Calculations on Zr2HfN3 (P2/m) (ε_biax = +1.5% in the (001) plane) with PBEsol yield a calculated band gap of 0.00 eV.
Calculations on Nb2CN (R-3m) (ε_biax = +1.5% in the (10-10) plane) with PBEsol yield an a-axis lattice constant of 3.116 angstrom, a cell parameter along the c axis of 15.56 angstrom, a ρ_calc of 7.965 g/cm3, an avg. NN distance r_NN of 2.188 angstrom, a min. N–1NN distance of 2.269 angstrom and a maximum first-shell bond length around nitrogen of 2.293 angstrom.
Calculations on rock salt NaH with PBEsol yield a ρ_calc of 1.449 g/cm3, an avg. NN distance r_NN of 2.396 angstrom, an a-axis lattice constant of 4.791 angstrom and an average distance from the H site to its 6 nearest neighbors of 2.396 angstrom. In the lab, it shows a density of 1.39 g/cm³ (298 K) and a = 4.89 Å (rock salt).
Calculations on NbScSr2O6 (P4/mmm) with TPSS (remark: doubtful: it includes the strain energy of another functional's geometry) yield a formation energy of -3.06 eV per atom.
Calculations on ordered Ga0.5In0.5N (P3m1) with PET-OMAD-S (machine-learned potential) yield a formation energy of -0.24 eV per atom.
With GW (G0W0@PBE), we obtain for CaCl2-type CaBr2 a calculated band gap of 6.84 eV.
Calculations on D022 TiAl3 (I4/mmm) (-1.6% uniaxial strain along [110]) with r²SCAN yield an atomic volume of 15.4 Å3/atom.
With GW (G0W0@PBE), we obtain for Sc2O2Se (I4/mmm) (under 9 GPa) a calculated min. direct gap of 3.553 eV.
With r²SCAN, we obtain for HfTaN2 (P3m1) an atomic volume of 13.8 Å3/atom.
Calculations on MoSeTe (R3m) (ε_biax = -1.2% in the (0001) plane) with PBE+D3(BJ) yield an a-axis lattice constant of 3.347 angstrom, a cell parameter along the c axis of 19.74 angstrom, a ρ_calc of 7.867 g/cm3, an avg. NN distance r_NN of 2.585 angstrom, a min. Mo–1NN distance of 2.527 angstrom and a maximum first-shell bond length around molybdenum of 2.702 angstrom.
With PBE, we obtain for B2NSb (P3m1) (-1% biaxial strain in the (0001) plane) an a-axis lattice constant of 3.196 angstrom, a cell parameter along the c axis of 5.424 angstrom, a ρ_calc of 5.447 g/cm3, an avg. NN distance r_NN of 1.788 angstrom, a min. N–1NN distance of 1.544 angstrom and a maximum first-shell bond length around nitrogen of 1.544 angstrom.
With LDA, we obtain for Sn2In3Ag3 (Pm) an average DOS within approximately ±0.2 eV of the Fermi level of 0.363 states/eV per atom.
Calculations on Co4OsN4 (P-43m) with PBE (remark: doubtful) yield an average DOS within approximately ±0.2 eV of the Fermi level of 0.576 states/eV per atom.
Calculations on AlIn2ScO6 (Cm) with MACE-MPA-0 (machine-learned potential) (remark: doubtful: it relaxed to a cell whose proportions differ from the given one's by over 8%) yield a K_0 of 77 GPa.
Calculations on hexagonal Li3P (P63/mmc) (ε_biax = +3% in the (0001) plane, all other strains zero) with PBEsol yield a strain energy E_s of 9.251 meV per atom and a half-trace of the in-plane stress tensor (compression negative) of 3.187 GPa.
With optB88-vdW, we obtain for FeCdOS (R3m) (ε = -1.5% along [0001], all other strain components zero) (remark: doubtful: the average over energy may be far from the value at the Fermi level itself, and can even change the other way) an average DOS within approximately ±0.2 eV of the Fermi level of 0.692 states/eV per atom.
With MACE-MPA-0 (machine-learned potential), we obtain for TaTi3Si4 (Pmmm) (uniaxially strained by -2.4% along [001]) a strain energy E_s of 3.179 meV per atom and a uniaxial stress (+ tensile, − compressive) of -2.717 GPa.
Calculations on ordered Hf0.4Zr0.6O2 (C2/m) (+3% shear deformation between [001] and [010]) with r²SCAN yield an avg. NN distance r_NN of 2.174 angstrom, a min. Zr–1NN distance of 2.181 angstrom and a maximum first-shell bond length around zirconium of 2.226 angstrom.
With PET-OMat-S (machine-learned potential), we obtain for AlGaYN3 (Cm) a G_H of 72.77 GPa and a modulus of elasticity (Hill average) of 188.7 GPa.
With PBE+U, we obtain for CoMnAs2O7 (C2) a formation energy of -1.74 eV per atom.
With PBEsol, we obtain for Pb3ZrTi2O9 (Pm) (+2% biaxial strain in the (010) plane) (remark: doubtful) a maximum first-shell bond length around titanium of 2.304 angstrom.
With WC, we obtain for TaScSr2O6 (P4/mmm) (remark: doubtful: it includes the strain energy of another functional's geometry) a formation energy of -3.46 eV per atom.
With PET-OMat-S (machine-learned potential), we obtain for Chevrel-type Mo6LuS8 (ε_biax = +2.4% in the (0001) plane) an atomic volume of 18.5 Å3/atom.
With PET-OMAD-S (machine-learned potential), we obtain for Zn3Hg3S5Te (P3m1) a K_0 of 60 GPa.